DFT results

* ordered Al0.5Ga0.5P (P-4m2), (001) in-plane biaxial strain of -3%, no out-of-plane cell relaxation: PET-OMat-S (machine-learned potential) elastic strain energy 22.51 meV/atom, avg. in-plane stress (+ = tension) -6.134 GPa
* GePbCSn (P3m1), -1.5% biaxial strain parallel to (0001): PBEsol elastic strain energy 4.766 meV/atom, avg. in-plane stress (+ = tension) -2.075 GPa
* ordered InTe0.25Se0.5S0.25 (Fmm2), -2% biaxial strain parallel to (001): PBEsol elastic strain energy 4.670 meV/atom, avg. in-plane stress (+ = tension) -1.433 GPa
* Ti2Pt3Se10 (P-3m1), -1.5% biaxial strain in the (11-20) plane: PBE+D3(BJ) elastic strain energy 3.464 meV/atom, avg. in-plane stress (+ = tension) -1.786 GPa
* Ni6MoSi6 (P6/mmm), +2.4% biaxial strain in the (0001) plane: MACE-MPA-0 (machine-learned potential) elastic strain energy 15.97 meV/atom, avg. in-plane stress (+ = tension) 8.395 GPa
* hafnium tetrachloride (HfCl4) (P2/c), -0.75% biaxial strain parallel to (001): PET-OMat-S+D3(BJ) (machine-learned potential) elastic strain energy 0.169 meV/atom, avg. in-plane stress (+ = tension) -0.149 GPa
* lanthanum yttrium oxide (LaYO3) (P3m1), uniaxial strain ∥ [0001]: -0.75%: PBEsol elastic strain energy 0.321 meV/atom, uniaxial stress σ (positive in tension) -0.804 GPa
* SnSi7C8 (P3m1), -1.5% uniaxial strain along [11-20]: GFN1-xTB (tight binding) elastic strain energy 2.893 meV/atom, uniaxial stress σ (positive in tension) -5.386 GPa
* FeCoNi (Amm2), +1.5% biaxial strain in the (001) plane: EAM (force field) elastic strain energy 3.400 meV/atom, avg. in-plane stress (+ = tension) 3.162 GPa
* rubidium graphite (RbC8) (P6/mmm), (0001) in-plane biaxial strain of +2%, no out-of-plane cell relaxation: PBE+D3 (remark: doubtful) elastic strain energy 21.10 meV/atom
* In2AlAsSb2 (P3m1), +1% biaxial strain in the (0001) plane: LDA elastic strain energy 2.051 meV/atom, avg. in-plane stress (+ = tension) 1.082 GPa
* 3C-aluminum nitride, +1.6% biaxial strain parallel to (001): PBEsol elastic strain energy 4.235 meV/atom, avg. in-plane stress (+ = tension) 4.019 GPa
* Ta2O5 (Pmmn), +2.25% biaxial strain in the (001) plane, other dimensions held: LDA (remark: doubtful: it includes the strain energy of another functional's geometry) elastic strain energy 33.45 meV/atom
* ordered W0.5Mo0.5STe (P-6m2), uniaxial strain ∥ [0001]: +1%: PET-OMAD-S+D3(BJ) (machine-learned potential) elastic strain energy 0.603 meV/atom, uniaxial stress σ (positive in tension) 0.938 GPa
* ordered Hf0.5Ti0.5Ge (Pmma), (001) in-plane biaxial strain of +1.5%, no out-of-plane cell relaxation: MACE-MPA-0 (machine-learned potential) elastic strain energy 8.484 meV/atom, avg. in-plane stress (+ = tension) 4.890 GPa
* BaCuGaP2 (I-4m2), -1% uniaxial strain along [100]: SevenNet-0 (machine-learned potential) elastic strain energy 0.482 meV/atom, uniaxial stress σ (positive in tension) -0.749 GPa
* ordered In0.375Ga0.625Te0.125Se0.875 (Cm), +2.4% biaxial strain parallel to (100): MACE-MPA-0+D3(BJ) (machine-learned potential) elastic strain energy 8.790 meV/atom, avg. in-plane stress (+ = tension) 2.047 GPa
* Ca5CdO6 (Cm), uniaxial strain ∥ [100]: -1.5%: PBEsol elastic strain energy 1.294 meV/atom, uniaxial stress σ (positive in tension) -1.716 GPa
* PtV2P2Br2 (C2/m), uniaxial strain ∥ [100]: -1%: SevenNet-l3i5 (machine-learned potential) elastic strain energy 0.423 meV/atom, uniaxial stress σ (positive in tension) -0.695 GPa
* 8H-zinc sulphide (P6_3mc), uniaxial strain ∥ [0001]: +0.75%: PBE elastic strain energy 0.325 meV/atom, uniaxial stress σ (positive in tension) 0.860 GPa
* Hf3Te4 (R-3m), -1.5% biaxial strain in the (0001) plane: PBE+D3(BJ) (remark: doubtful) elastic strain energy 3.494 meV/atom
* HgTe (F-43m), +0.8% uniaxial strain along [001]: PBEsol elastic strain energy 0.127 meV/atom, uniaxial stress σ (positive in tension) 0.164 GPa
* MoTe2, sheet, -2.4% biaxial strain in its plane: Stillinger-Weber (force field) elastic strain energy 14.96 meV/atom, avg. in-plane σ2D (tension > 0) -2.826 N/m
* phenacite-type germanium nitride, +1% biaxial strain parallel to (0001): PET-OMAD-S (machine-learned potential) elastic strain energy 3.061 meV/atom, avg. in-plane stress (+ = tension) 3.912 GPa
* CoAgNi (P3m1), uniaxial strain ∥ [0001]: -1.5%: EAM (force field) elastic strain energy 1.623 meV/atom, uniaxial stress σ (positive in tension) -2.606 GPa
* ordered Sn0.25Si0.25Ge0.5 (Fmm2), +2% biaxial strain parallel to (001): GFN1-xTB (tight binding) elastic strain energy 4.499 meV/atom, avg. in-plane stress (+ = tension) 1.176 GPa
* ordered AlP0.5As0.5 (R3m), +1.5% biaxial strain parallel to (0001): PBEsol elastic strain energy 5.017 meV/atom, avg. in-plane stress (+ = tension) 2.472 GPa
* ordered CdSe0.5Te0.5 (P3m1), +1.5% biaxial strain parallel to (0001): PBEsol elastic strain energy 3.078 meV/atom, avg. in-plane stress (+ = tension) 1.129 GPa
* TiNbSi4 (F222), -0.75% biaxial strain in the (001) plane: PET-OMat-S (machine-learned potential) elastic strain energy 1.786 meV/atom, avg. in-plane stress (+ = tension) -2.605 GPa
* Th2S3-type titanium(III) oxide, +1% biaxial strain parallel to (001): PBE elastic strain energy 2.450 meV/atom, avg. in-plane stress (+ = tension) 4.538 GPa
* indium monoselenide (InSe), atomically thin sheet, biaxial in-plane strain ε = +2%: LDA elastic strain energy 6.250 meV/atom, avg. in-plane σ2D (tension > 0) 1.401 N/m
* titanium orthosilicate (TiSiO4) (Cmmm), +1.5% biaxial strain parallel to (001): PBEsol elastic strain energy 5.158 meV/atom, avg. in-plane stress (+ = tension) 6.280 GPa